crystal & space group & system & theory & result & lab value \\
\hline
Mo$_{2}$WO$_{9}$ & #65 & - & PET-OMAD-S (machine-learned potential) & K$_{0}$ 169 GPa & - \\
bct Si & I4/mmm & - & PBEsol & K$_{0}$ 83 GPa & Si (Fd-3m): bulk modulus 99 GPa (experimental reference value) \\
CoFe & Cmmm & (010) surface, 4.0 Å film & PBEsol & γ$_{surf}$ 2.56 J m-2 & - \\
Mg$_{2}$Zn & #189 & (10$\bar{1}$0) face, 9.3 Å slab & PBE & γ$_{surf}$ 0.68 J m-2 & - \\
Hf4CN3 & I4/mmm & - & MACE-MPA-0 (machine-learned potential) & single-crystal elastic constant C44 153.5 GPa; Poisson's ratio (Voigt–Reuss–Hill average) 0.257 & - \\
BiSb7 & R3m & neutral Bi-on-Sb antisite (site 3 of 3), 32-atom cell & r2SCAN & average outward displacement of the defect's nearest neighbors 0.035 Å; maximum atomic displacement in the host lattice 0.055 Å & - \\
Sc$_{2}$F$_{3}$Br$_{3}$ & - & point defect $\mathrm{Te_{Br}}$ in a sheet, 1/12 substitution & PBE & theoretical widest DOS gap near the Fermi level E$_{F}$ 1.473 eV; theoretical energy of the lowest unoccupied state relative to the highest occupied state 0.672 eV & - \\
Ti$_{2}$Al$_{3}$Si & #6 & - & r2SCAN & theoretical band gap 0.00 eV & - \\
Ga$_{4}$Te$_{2}$SeS & #156 & - & HSE06 & theoretical widest DOS gap near the Fermi level E$_{F}$ 1.096 eV; theoretical energy of the lowest unoccupied state relative to the highest occupied state 1.096 eV & - \\
nickel & - & point defect $\mathrm{Cd_{Ni}}$, 1/27 substitution & PBEsol & density of states within about 0.4 eV of the Fermi energy 1.493 states/eV per atom; electron spin polarization in an energy window around E$_{F}$ -65.49 %; net spin magnetization integrated over the cell 15.87 μB; largest single-site spin moment (m$_{max}$) 0.691 μB & - \\
Zn2Cd3S3Se2 & Cm & - & Stillinger-Weber (force field) & G$_{VRH}$ 35.62 GPa; E$_{Hill}$ 90.39 GPa; maximum phonon frequency at Γ (simulation cell) 429.5 cm-1; alloy formation enthalpy from the Cm parent compounds Cd$_{5}$S$_{3}$Se$_{2}$ and Zn$_{5}$S$_{3}$Se$_{2}$ 13.81 meV/atom & - \\
In2GaSb3 & I-4m2 & (100) surface, 6.9 Å film & PBE & average nearest-neighbor distance ⟨d$_{NN}$⟩ 2.783 Å; slab thickness between the outermost nuclei 5.238 Å; shortest interatomic distance d$_{min}$ 2.692 Å & - \\